amorphous SiO2 surface with an OH density of 4.1 nm⁻², bis(ethylcyclopentadienyl)ruthenium adsorbed on a full inhibitor layer of 2,2,6,6-tetramethyl-3,5-heptanedione (enol) (bound by Hthd + OH* → C11H19O2* + H2O; 1.4 per nm²), less one molecule per cell,, 1.45 nm² cell, gas at 10 Pa by transition-state theory on optB88-vdW//r2SCAN+rVV10 (remark: not checked against measurements; one patch of a glass that a learned potential made; the slab has a lower form; with estimated vibrations) -> common logarithm of the fraction of sites occupied by the intact molecule at equilibrium at 250 °C, disregarding reactions -2.0
TiN(100) (clean surface), HfCl4 adsorbed on a full inhibitor layer of butylphosphonic acid (bound by BuPO3H2 → PC4H10O3* + ½ H2; 5.6 per nm²), less one molecule per cell,, 1.78 nm² cell, gas at 10 Pa by transition-state theory on optB88-vdW//r2SCAN+rVV10 (remark: not checked against measurements; with estimated vibrations) -> common logarithm of the fraction of sites occupied by the intact molecule at equilibrium at 250 °C, disregarding reactions -7.5
amorphous Si3N4 film surface with NH2 and NH site densities of 4.3 and 4.3 nm⁻², respectively, bis(ethylcyclopentadienyl)ruthenium adsorbed on a full inhibitor layer of acetic acid (bound by AcOH + NH2* → C2H3O2* + NH3; 4.3 per nm²), less one molecule per cell,, 1.16 nm² cell, gas at 10 Pa by transition-state theory on rev-vdW-DF2//r2SCAN+rVV10 (remark: not checked against measurements; one patch of a glass that a learned potential made; the slab has a lower form; with estimated vibrations) -> common logarithm of the fraction of sites occupied by the intact molecule at equilibrium at 250 °C, disregarding reactions -7.4
clean Ru(0001) surface, (cyclopentadienyl)tris(dimethylamido)hafnium adsorbed on a full inhibitor layer of CF3COOH (bound by CF3COOH → C2O2F3* + ½ H2; 6.3 per nm²), less one molecule per cell,, 1.57 nm² cell, gas at 10 Pa by transition-state theory on r2SCAN+rVV10 (remark: not checked against measurements; the adsorbed precursor is ionized, so this holds only at about one per cell; with estimated vibrations) -> common logarithm of the fraction of sites occupied by the intact molecule at equilibrium at 250 °C, disregarding reactions -7.2
amorphous HfO2 with 6.7 OH per nm², butylamine adsorbed, 1.19 nm² cell, gas at 10 Pa by transition-state theory on rev-vdW-DF2//r2SCAN+rVV10 (remark: not checked against measurements; one patch of a glass that a learned potential made) -> common logarithm of the fraction of sites occupied by the intact molecule at equilibrium at 250 °C, disregarding reactions -2.5
amorphous Al2O3 surface with an OH density of 7.2 nm⁻², trimethylgallium adsorbed on a full inhibitor layer of (dimethylamino)trimethylsilane (bound by SiMe3(NMe2) + H* → SiC3H9* + C2H7N; 2.7 per nm²), less one molecule per cell,, 1.11 nm² cell, gas at 10 Pa by transition-state theory on optB88-vdW//r2SCAN+rVV10 (remark: not checked against measurements; one patch of a glass that a learned potential made; the slab has a lower form; with estimated vibrations) -> common logarithm of the fraction of sites occupied by the intact molecule at equilibrium at 250 °C, disregarding reactions -2.9
amorphous MoO3 with 4.1 OH per nm² (a model of molybdenum's native oxide), HfCl4 adsorbed on a full inhibitor layer of 3-hexyne (bound by hexyne + H* → C6H11*; 2.7 per nm²), 1.46 nm² cell, gas at 10 Pa by transition-state theory on HSE06-D3(BJ)//r2SCAN+rVV10 (remark: not checked against measurements; one patch of a glass that a learned potential made; with estimated vibrations) -> common logarithm of the fraction of sites occupied by the intact molecule at equilibrium at 250 °C, disregarding reactions -4.6
clean W(110) surface, (cyclopentadienyl)tris(dimethylamido)hafnium adsorbed on a full inhibitor layer of trichloro(propyl)silane (bound by Si(nPr)Cl3 → SiC3H7* + 3 Cl*; 1.3 per nm²), less one molecule per cell,, 1.48 nm² cell, gas at 10 Pa by transition-state theory on rev-vdW-DF2//r2SCAN+rVV10 (remark: not checked against measurements; the inhibitors move aside, over an unknown barrier; with estimated vibrations) -> common logarithm of the fraction of sites occupied by the intact molecule at equilibrium at 250 °C, disregarding reactions 0.0